Simulation summary

Ag2LaSrSi2 (P-3m1, #164) | PBEsol | E_f -0.49 eV per atom